Ag2CuMg (Pmm2) | HSE03 | electronic density of states near the Fermi level (within about 0.2 eV): 0.237 states/eV per atom | average v_F: 11.91 10⁵ m/s
Rb2AsOF5 (I4mm) | DFT (LDA) | ΔH_f: -2.5 eV per atom
YZnPO (R-3m) | DFT-PBEsol | calculated minimum vertical band gap: 1.272 eV
TaRu5Si4 (P4/mmm) | r2SCAN+SOC | electronic density of states near the Fermi level (within about 0.2 eV): 0.348 states/eV per atom